DFT-LDA predicts that KNaH2 [P4/mmm] has a mean atomic volume of 17 Å^3/atom.
DFT (PBEsol) gives Mg4Pd5Cu [P4/mmm, no. 123] a mean atomic volume of 15 Å^3/atom.
SevenNet-0 (machine-learned potential) predicts that CoSn [Pm-3m, no. 221] has a mean atomic volume of 15 Å^3/atom.
MACE-MPA-0 (machine-learned potential) gives ordered AlAs0.8Sb0.2 [Imm2, no. 44] a mean atomic volume of 24 Å^3/atom.